Computed values

r²SCAN run on Sc3Zn4Sn2 (C2/m, No. 12) finished: bulk resistivity times mean free path along the axis where the product is largest = 22.8 ×10⁻¹⁶ Ω m²